[r2SCAN] Be2NaK3F8(01-11) surface (space group #164): surface formation energy = 0.41 J/m2
[r²SCAN+rVV10] SiCF8(211) surface (space group #215): surface formation energy = 0.08 J/m2
[r2SCAN] V6Hf3LaSr8O27(0001) surface (space group #162): surface formation energy = 1.80 J/m2
[r2SCAN] Sr5Ge2N6(11-2) surface (space group #15): surface formation energy = 0.82 J/m2
[r²SCAN+rVV10] ZnSiS3(010) surface (space group #20): surface formation energy = 0.44 J/m2
[r²SCAN+rVV10] CsCuScTe3 (space group Cmcm), (152) surface: surface formation energy = 0.43 J/m2
[r2SCAN] SnGa2MoTa8(110) surface (space group #66): surface formation energy = 2.27 J/m2
[r2SCAN] Ni7Fe3Gd2(100) surface (space group #10): surface formation energy = 2.01 J/m2
[r²SCAN+rVV10] PdZnO3(0001) surface (space group #163): surface formation energy = 0.57 J/m2
[r2SCAN] Zr2YB6(21-31) surface (space group #191): surface formation energy = 2.75 J/m2
[r2SCAN] Co2WTiLiAs3(11-20) surface (space group #156), spin-paired calculation: surface formation energy = 1.68 J/m2
[r2SCAN] RbBiMo2O8 (space group P21/c), (011) surface: surface formation energy = 0.34 J/m2
[r2SCAN] SnTiO4(010) surface (space group #7): surface formation energy = 1.34 J/m2
[r2SCAN] BiMgLa2(110) surface (space group #225): surface formation energy = 0.52 J/m2
[r²SCAN+rVV10] K2InGaSn4 (space group Cc), (110) surface (remark: may be polar): surface formation energy = 0.63 J/m2
[r²SCAN+rVV10] monoclinic ZrO2(111) surface: surface formation energy = 1.57 J/m2 [experimental value: ZrO2 (monoclinic, P21/c): mean surface energy 2.9 J/m² (surface enthalpy, hydrated surface, averaged over facets, calorimetry on nanoparticles)]
[r2SCAN] YB4(221) surface (space group #127): surface formation energy = 2.00 J/m2
[r2SCAN] Hf4C3N(100) surface (space group #221): surface formation energy = 1.79 J/m2
[r²SCAN+rVV10] IrTaSi(311) surface (space group #216) (remark: may be polar): surface formation energy = 3.21 J/m2
[r²SCAN+rVV10] Zn4TeSe3(100) surface (space group #215): surface formation energy = 0.65 J/m2
[r2SCAN] VSi2(001) surface (space group #68): surface formation energy = 2.21 J/m2
[r²SCAN+rVV10] MoWTe2Se2(10-15) surface (space group #187) (remark: may be polar): surface formation energy = 0.89 J/m2
[r2SCAN] AuCu3-type Ga3Sc(221) surface: surface formation energy = 1.04 J/m2
[r2SCAN] WBaON2(013) surface (space group #33): surface formation energy = 0.97 J/m2
[r²SCAN+rVV10] AlNaK2H2F4(001) surface (space group #139): surface formation energy = 0.57 J/m2
[r2SCAN] GaLiSi5As6(10-10) surface (space group #157): surface formation energy = 1.08 J/m2
[r²SCAN+rVV10] GeSiB5 (space group C2), (31-1) surface (remark: may be polar): surface formation energy = 2.48 J/m2
[r2SCAN] InGa2AlBi2Sb2 (space group Fmm2), (010) surface: surface formation energy = 0.45 J/m2
[r2SCAN] GaFe3Mn(001) surface (space group #11): surface formation energy = 1.97 J/m2
[r2SCAN] CdP2(110) surface (space group #98): surface formation energy = 0.82 J/m2
[r2SCAN] ScInO3 (space group R-3), (10-17) surface: surface formation energy = 1.47 J/m2
[r2SCAN] NbTaN2(11-20) surface (space group #174): surface formation energy = 2.88 J/m2